DFT results

1. Fe2Ni in Fd-3m: optB86b-vdW electronic DOS in a window of about ±0.2 eV centered on the Fermi energy 0.872 states/eV per atom, spin polarization near EF -26.96 %, maximum local spin moment 2.010 μ_B
2. HfN2OZr in I4mm, under 12 GPa pressure: r²SCAN0 calculated energy gap 4.02 eV
3. Y2CuLiC in P4/mmm: DFT-PBEsol electronic DOS in a window of about ±0.4 eV centered on the Fermi energy 0.805 states/eV per atom, highest zone-center phonon frequency of the computed cell 689.1 1/cm
4. F6FeIn in P-1, under uniaxial strain of -0.5% in the [11-20] direction: r²SCAN+rVV10 maximum local spin moment 4.185 μ_B, strain energy per atom 0.041 meV/atom, stress along the uniaxial loading direction (positive for tension) -0.202 GPa
5. GaInNSb in Pmn21: DFT-r2SCAN heat of formation 0.00 eV per atom
6. CaSrGe in F-43m: DFT-PBEsol hole effective mass mh* harmonically averaged over directions 0.498 m_0, modulus of rigidity (Hill average) 19.49 GPa, Young's modulus E in the Hill approximation 48.91 GPa, elastic modulus C11 73.66 GPa, elastic modulus C12 12.99 GPa
7. Ba4ClF7 in Pm: DFT-r2SCAN (remark: without LO-TO splitting) highest-frequency Γ mode without LO–TO splitting 339 1/cm
8. C2GaO6Rb in R-3: DD-r²SCANH calculated energy gap 8.52 eV